Crystal  Symmetry  System  Functional  Result
monoclinic MoReS₄  Pm  +0.5% uniaxial strain parallel to [100]  PBE+D3(BJ)  electronic DOS in a window of about ±0.2 eV centered on the Fermi energy 0.469 states/eV per atom; E_strain 0.157 meV atom⁻¹; σ_uniaxial (tensile > 0) 0.718 GPa
LaNi2P2  I4/mmm  -  PBE  electronic DOS in a window of about ±0.2 eV centered on the Fermi energy 0.389 states/eV per atom; Drude plasma energy ħω_p averaged over directions 3.924 eV; basal-plane Drude plasma energy ħω_p 3.732 eV; c-axis Drude plasma frequency 4.283 eV; bulk resistivity × MFP, directional mean 15.57 10⁻¹⁶ Ω m²; basal-plane ρλ 17.36 10⁻¹⁶ Ω m²
monoclinic KSrFe₄As₄  C2/m  -  PBE  electronic DOS in a window of about ±0.2 eV centered on the Fermi energy 0.802 states/eV per atom
WIrO6  P4/mmm  +0.5% biaxial strain in the (100) plane  PBE  electronic DOS in a window of about ±0.2 eV centered on the Fermi energy 0.408 states/eV per atom; E_strain 0.730 meV atom⁻¹; average of the two in-plane principal stresses (tension taken as positive) 1.945 GPa